* electron-induced dipolar dissociation of gaseous CHCl2I into Cl⁻ and CHClI⁺: r²SCAN-D4//ωB97X-D3(BJ) (remark: not checked against measurements) thermodynamic energy threshold E_thr at 0 K 7.43 eV
* a-InGaZnO4 cooled at a rate of 3 × 10¹² K/s, O atom (neighbours Zn at 1.90 Å (which has 5 O), Zn at 2.00 Å (4 O), In at 2.13 Å (5 O); 2.42 Å from the defect) at an O vacancy holding one H (charge -1; as H on metal; the missing O was bonded to 2 Ga and 1 Zn; nearest metals Zn at 1.4 Å, Ga at 1.4 Å, Ga at 2.0 Å, Zn at 3.4 Å and Zn at 3.7 Å): r²SCAN ΔSCF (remark: not checked against measurements; a learned potential made the glass; it may ionize in a larger cell; metals trap two of the electrons, and in HSE06 such forms are almost never as stable as charge +1; without the cell's charged background, about 0.2 eV higher per unit of positive charge) ΔEB(O 1s) with respect to the pristine-film O average -1.16 eV
* low-cristobalite SiO2(101) with 4.9 single silanol groups per square nanometre, reaction O-WF5* + NH3 → O-WF4(NH2)* + HF (co-reactant's ligand exchange; following O-H* + WF6 → O-WF5* + HF; the grafted W is bonded to one O of the surface), lateral cell area of 1.63 nm²: rev-vdW-DF2//r²SCAN+rVV10 (remark: not checked against measurements; other bonds change too) energy of reaction between isolated reactants and isolated products 0.46 eV
* the aqueous oxidation of the Si-Si bond of SiHF-Si on an edge of a ten-atom cage cut from silicon and capped with H, as on a (100) face (a cluster model of silicon) by HO2⁻, 3 further explicit waters, etchant at 1 mol/L, multistep oxidation: ωB97M-V/C-PCM//B3LYP-D4 (remark: this method missed its lab check) relative Gibbs energy of the pre-reactive complex (25 °C, separated reactants as zero) 28.1 kJ/mol, free energy ΔG of the reaction intermediate referenced to infinitely separated reactants (adduct, 25 °C) -42.2 kJ/mol, ΔG(TS2) vs. separated reactants (Si–O formation, Si–Si and O–O scission, H transfer, 25 °C) -13.7 kJ/mol, G(product complex) − G(separated reactants) at 25 °C -537.6 kJ/mol
* aqueous oxidation of the Si-H bond of Si(OSiH3)3-H (a cluster model of silicon's native oxide) by peracetic acid, 3 additional explicit water molecules, 1 M etchant, stepwise oxidation: ωB97M-V/SMD//B3LYP-D4 (remark: this method missed its lab check) relative Gibbs energy of the pre-reactive complex (25 °C, separated reactants as zero) 26.9 kJ/mol, free energy ΔG of the reaction intermediate referenced to infinitely separated reactants (adduct, 25 °C) 73.1 kJ/mol, G(TS2) − G(separated reactants) for H–O bond making, Si–H and O–O bond breaking and H transfer at 25 °C 111.4 kJ/mol, G(product complex) − G(separated reactants) at 25 °C -431.6 kJ/mol
* baddeleyite-type HfO2, H in an interstitial position complexed with an Al dopant on a Hf site (H_i–Al_Hf), charge -1, spin 1/2, about C1 symmetry, nucleus: Hf with 7 O at 2.06 to 2.28 Å, 3.27 Å from the atom with the most spin: PBEsol on HSE06 geometries (remark: hardly checked against measurements for such a metal; this charge is never the stable one; the orbital term is left out, and may be large; the isotropic part lacks core polarization) ¹⁷⁷Hf isotropic hyperfine parameter a_iso -2.91 MHz, ¹⁷⁷Hf anisotropic hyperfine parameter b (A∥ = a + 2b) 2.83 MHz
* amorphous In-Ga-Zn-O (In:Ga:Zn = 5:1:6), In atom (bonded to 5 O; 3.39 Å from the defect) at interstitial H (charge +1; as a hydroxyl; nearest metals Zn at 2.4 Å, Zn at 2.5 Å, In at 2.5 Å, Zn at 2.5 Å and Ga at 2.6 Å): LAK on r²SCAN geometries (remark: such values missed their lab check, which had only other elements; a learned potential made the glass) nuclear quadrupole interaction constant C_Q(¹¹⁵In) -296 MHz
* perovskite SrTiO3, (110) film at +0.5% biaxial strain, space group Cc, pseudocubic axes a ≤ b, single domain at 0 K and fixed strain: DFT (PBEsol) (remark: the same calculation in r2SCAN+rVV10 missed its lab check; functionals disagree on how polar it is; seems to include a switch that may be irreversible; the cell is polar, so this may be a frozen ferroelectric's response; r2SCAN+rVV10 missed a lab check of how strain shifts anatase's soft mode; omits the quantum motion that keeps real SrTiO3 non-polar) induced polarization along the film normal at E = 1 MV/cm (softer bias polarity) 42.12 μC/cm², out-of-plane Wst at 1 MV/cm (softer field polarity) 5.38 J/cm³
* H-free amorphous silicon oxycarbide with 9 at.% C (Si42C10O64 model), one HF molecule: transition-state theory on PBE0-D3(BJ) on r²SCAN+rVV10 geometries (remark: not checked against measurements; the glass is a bond-switching model; for the intact gas, which may also react with the glass; uncertain by an order of magnitude or more; a real film may be far more permeable; in some cells a lower path may be missing, or one of the path's saddles is unconfirmed, so the barrier may be too low) log10 permeability in mol/(m s Pa) at 200 °C (dilute-gas limit, median of 5 cells) -14.7, log10 permeability in mol/(m s Pa) at 400 °C (dilute-gas limit, median of 5 cells) -14.7, log10 permeability in mol/(m s Pa) at 900 °C (dilute-gas limit, median of 5 cells) -14.7
* an isolated pair of neutral Ag and La atoms, lowest electronic state found, relative to the separate atoms: scalar-relativistic r²SCAN (remark: not checked against measurements) energy relative to the separated atoms at R = 0.35 Å 9567.1 eV, energy relative to the separated atoms at R = 0.4 Å 6666.7 eV, energy relative to the separated atoms at R = 0.45 Å 4795.8 eV, energy relative to the separated atoms at R = 0.5 Å 3527.6 eV, energy relative to the separated atoms at R = 0.6 Å 1958.6 eV, energy relative to the separated atoms at R = 0.7 Å 1139.2 eV
* second transition state in the aqueous cleavage of the Zr-N bond of Zr(OH)3-NH2 (a cluster model of the oxidised surface of a nitride of Zr) by H3PO4, 3 further explicit waters, etchant at 1 mol/L, a path on which the metal first binds the new group; at this point: Zr-O forms: ωB97M-V/SMD//B3LYP-D4 Zr-N Wiberg bond order (bond to the leaving group) 0.38, q_IAO(central Zr) 1.74 e, partial charge on the leaving nitrogen from intrinsic atomic orbital analysis -0.78 e, Wiberg bond index of the forming Zr–O bond 0.09
* wurtzite GaN with La on 8.33% of the cation sites, (0001) film at -2% biaxial strain, one quasi-random Ga44La4N48 cell, lowest unconstrained path found for polarization reversal in 48 formula units: HSE06 on r²SCAN+rVV10 geometries (remark: not checked against measurements) polarization reversal barrier 84.8 meV per formula unit
* cubic Y2O3 in Ia-3, F dopant on an O site (FO), charge 0, spin 1/2, about C1 symmetry, nucleus: Y with 6 O at 2.24 to 2.37 Å, 3.67 Å from the atom with the most spin: PBEsol on HSE06 geometries (remark: hardly checked against measurements for such a metal; this charge is never the stable one; the orbital term is left out, and may be large; the isotropic part lacks core polarization) ⁸⁹Y isotropic hyperfine coupling constant -22.4 MHz, axial component b of the ⁸⁹Y hyperfine tensor (where A∥ = a + 2b) -2.49 MHz
* second activated complex formed as HF splits the zirconium–oxygen bond of Zr(OH)3-OZr(OH)3 (a cluster mimicking ZrO2) in aqueous solution, 3 further explicit waters, etchant at 1 mol/L, a path on which the metal first binds the new group; at this point: Zr-O breaks: B3LYP-D4/C-PCM length of the Zr–O bond to the leaving group 3.184 Å, modulus of the imaginary frequency ωi 88 cm^-1
* w-AlN, As dopant on a N site (AsN): DD-RSH-CAM (remark: an unsure finite-size correction) (3+/6+) defect level above the top of the valence band 0.87 eV, (3+/6+) defect level below the bottom of the conduction band 5.52 eV
* gaseous ReF6⁻, triplet, anion of: rhenium hexafluoride: ωB97X-D3(BJ) center-to-ligand d_min(Re–F) 1.877 Å, maximum centre-to-ligand Re–F distance 1.930 Å, smallest ∠(F–Re–F) 90 degrees, maximum F-Re-F angle 180 degrees